We ran r2SCAN+SOC on tetragonal Hf-Zn-In compound Hf3Zn2In (P4/mmm) and found that its formation energy is -0.20 eV per atom. We ran PET-OMat-S (machine-learned potential) on tetragonal GaBP2 (P-4m2) and found that its shear modulus (Hill average) is 75.58 GPa, its Young's modulus (Hill average) is 184.6 GPa, its elastic constant C11 is 213.3 GPa, its elastic constant C12 is 39.64 GPa, its elastic constant C13 is 69.79 GPa and its elastic constant C33 is 208.9 GPa. When tetragonal Co-Hf-V compound Co2HfV (P4/mmm) is calculated with GGA-PBEsol, the volume is 13.5 Å³ per atom. We ran MS1 on Ba2ZnCd (Fm-3m) and found that its formation energy is -0.23 eV per atom. We ran GGA-PBEsol on tetragonal MgNaAsO4 (I-4) (remark: doubtful) and found that its hole mass (harmonic mean over directions) is 7.512 m_e. We ran HSEsol on trigonal magnesium cadmium zinc sulfide (MgCdZnS3) (P3m1) (under biaxial strain of -1.2% in the (0001) plane) and found that its calculated band gap is 2.70 eV. We ran rSCAN on half-Heusler NbRuSb (F-43m) and found that its calculated band gap is 0.55 eV. In experiments on Ni2P (P-62m), the formation enthalpy is -44 kcal/mol (298 K). When cubic nickel phosphide (Ni2P) (Fm-3m) is calculated with LDA, the formation energy is -0.60 eV per atom. We ran PET-OMat-S (machine-learned potential) on rhombohedral cadmium mercury zinc sulfide (CdHg3ZnS5) (R3m) (remark: without LO-TO splitting) and found that its highest zone-center phonon frequency is 301 cm⁻¹. When Ti6Ga2O (P-3m1) is calculated with N12 (remark: doubtful: the cell is unstable against strain in DFT), the elastic constant C11 is 35.33 GPa, the elastic constant C12 is 305.1 GPa, the elastic constant C13 is 77.79 GPa, the elastic constant C33 is 273.3 GPa and the elastic constant C44 is 38.17 GPa. When hexagonal AlRbPH (P63mc) (under biaxial strain of -3% in the (0001) plane) is calculated with HSE, the lowest optical phonon at the zone centre (negative if imaginary) is 62.18 cm⁻¹. When B2 AlRu (Pm-3m) (strained +3% in shear between [001] and [110]) is calculated with r²SCAN, the mean distance to the nearest neighbour is 2.546 Å, the shortest distance from Ru to its first shell of neighbours is 2.546 Å and the longest distance from Ru to its first shell of neighbours is 2.619 Å.